Crystal  Symmetry  Case  Theory  Remark  Result
TiN  Fm-3m  atomic hydrogen adsorbed on the (100) surface, unreconstructed, with the step along [010], on the vicinal (501) surface with terraces 10.5 Å wide, one H per 8.4 Å of step, with H at the step, bonded to 1 Ti of the step's foot and 1 Ti of the step's edge  DFT-PBEsol  not checked against measurements  energy relative to its best terrace site -1.01 eV
hydrogen interstitial (H_i) in a-In-Ga-Zn-O with In:Ga:Zn = 1:1:2  -  162-atom sample no. 4  HISS + transition-state theory with r2SCAN prefactors  a learned potential made the glass; the activation energy is too high, to judge by measurements  log10 of the defect's diffusivity in cm²/s (charge +1, at 100 °C) -21.2; log10 of the defect's diffusivity in cm²/s (charge +1, at 200 °C) -17.2; log10 of the defect's diffusivity in cm²/s (charge +1, at 300 °C) -14.5; log10 of the defect's diffusivity in cm²/s (charge +1, at 400 °C) -12.7
a-La<sub>2</sub>Si<sub>2</sub>O<sub>7</sub>  -  one H2 molecule, at one cell's lowest site, centred 2.55 Å from the nearest atom of the undisturbed glass, closest contact H to O 2.25 Å  r2SCAN on r2SCAN+rVV10 geometries  not checked against measurements; a learned potential made the glass  solution energy (from the free gas, negative if bound) 0.07 eV
amorphous In-Ga oxide (In:Ga = 1:1)  -  Ga atom (with a share of the trapped electrons; neighbours O at 1.90, 1.93 and 1.93 Å; nearest metal Ga at 2.66 Å; 1.64 Å from the defect) at an O vacancy (charge 0; the missing O was bonded to 3 Ga; nearest metals Ga at 1.5 Å, Ga at 1.6 Å, Ga at 2.4 Å, In at 3.4 Å and Ga at 3.4 Å)  DFT-r2SCAN  not checked against measurements; a learned potential made the glass; with the core hole its sign may differ  initial-state Ga 1s binding-energy shift (relative to its element's mean in the defect-free film) 0.13 eV; initial-state Ga 1s binding-energy shift (relative to the same atom without the defect) 0.06 eV